DFT results

Formula; Case; Functional; Remark; Common logarithm of the high-pressure limiting rate coefficient in cm³ molecule⁻¹ s⁻¹ at 100 °C; Common logarithm of the high-pressure limiting rate coefficient in cm³ molecule⁻¹ s⁻¹ at 200 °C; Common logarithm of the high-pressure limiting rate coefficient in cm³ molecule⁻¹ s⁻¹ at 300 °C; Common logarithm of the high-pressure limiting rate coefficient in cm³ molecule⁻¹ s⁻¹ at 400 °C
Ir(CO)4 + H2 abstraction channel of the gas-phase H + IrH(CO)4 reaction; -; transition-state theory with Eckart tunneling on r2SCAN-D4//ωB97X-D3(BJ); "not checked against measurements; strong spin-orbit coupling is left out"; -9.1; -9.2; -9.3; -9.4
gas-phase reaction CH3CH2SH + cyclo[OSiH2OSiH2] → CH3CH2SSiH2OSiH2OH; "second reactant: a molecular model of a siloxane ring of two Si; surface modeled: silica"; transition-state theory with Eckart tunneling on CCSD(T)//ωB97X-D3(BJ); not checked against measurements; -26.8; -24.2; -22.5; -21.3